compound	symmetry	functional	ΔHf [eV/atom]
Ta4OsC3	P63/mmc	r2SCAN meta-GGA	-0.56
DyNiGe2	Immm, orthorhombic	r2SCAN meta-GGA	-0.74